According to HSE06 on r2SCAN geometries, an In atom (with a share of the trapped electrons; neighbours O at 2.12, 2.18 and 2.18 Å; nearest metal Zn at 2.49 Å; 4.74 Å from the defect) at interstitial H (charge -1; as a hydroxyl; nearest metals Zn at 2.4 Å, In at 2.7 Å, In at 2.8 Å, Zn at 2.9 Å and In at 2.9 Å) in a-InGaZnO4 (low density, 4.75 g/cc) (remark: such values missed their lab check, which had only other elements; a learned potential made the glass; metals trap two of the electrons, and in HSE06 such forms are almost never as stable as charge +1; includes a lasting rearrangement of the glass) has a ¹¹⁵In NQCC (C_Q) of -447 MHz and a η (EFG) of 0.34. According to HSE06 on r2SCAN geometries, an In atom (bonded to 5 O; 2.82 Å from the defect) at interstitial H (charge -1; as a hydroxyl; nearest metals In at 2.6 Å, In at 2.7 Å, In at 2.8 Å, In at 2.9 Å and In at 3.0 Å) in amorphous In2O3 (remark: such values missed their lab check, which had only other elements; a learned potential made the glass; metals trap two of the electrons, and in HSE06 such forms are almost never as stable as charge +1; includes a lasting rearrangement of the glass) has a ¹¹⁵In NQCC (C_Q) of 220 MHz.